According to LAK ΔSCF on r2SCAN geometries, an O atom (neighbours Ga at 1.94 Å (which has 5 O), Zn at 2.05 Å (4 O), In at 2.21 Å (5 O), In at 2.23 Å (6 O); 2.57 Å from the defect) at an O vacancy (charge +2; the missing O was bonded to 3 In and 1 Zn; nearest metals Zn at 2.1 Å, In at 2.4 Å, In at 2.7 Å, In at 2.8 Å and Ga at 3.2 Å) in amorphous In-Ga-Zn oxide (In:Ga:Zn = 4:1:1) (remark: not checked against measurements; a learned potential made the glass; includes a lasting rearrangement of the glass; without the cell's charged background, about 0.2 eV higher per unit of positive charge) has a ΔBE(O 1s) relative to the O mean in the defect-free film of 0.73 eV.
At the HSE06 ΔSCF on r2SCAN geometries level, the Al_i defect in alpha-aluminum(III) oxide (charge +1, atom: O with 5 Al at 1.93 to 2.20 Å, 1.9 Å from the defect) (remark: such values missed their lab check) shows a ΔBE(O 1s) vs. defect-free bulk of 0.84 eV.